DFT results

| Compound | Case | Theory | Remark | log10 of the net turnover frequency in s⁻¹ at 150 °C, neglecting competing reactions | log10 of the net turnover frequency in s⁻¹ at 250 °C, neglecting competing reactions | log10 of the net turnover frequency in s⁻¹ at 350 °C, neglecting competing reactions |
|---|---|---|---|---|---|---|
| amorphous SiO<sub>2</sub> surface with an OH density of 4.1 nm⁻² | reaction [C2H3O2]* + Hf(NMe2)4 → NMe2* + [C2H3O2]Hf(NMe2)3 (Hf(NMe2)4 = tetrakis(dimethylamido)hafnium) at a full inhibitor layer of acetic acid (bound by AcOH + OH* → C2H3O2* + H2O; 3.4 per nm²), A = 1.45 nm², P = 10 Pa | transition-state theory on ωB97M-V//r2SCAN+rVV10 | not checked against measurements; from a constrained structure, not a true saddle; one patch of a glass that a learned potential made; the slab has a lower form; with estimated vibrations | 4.1 | 4.0 | 3.1 |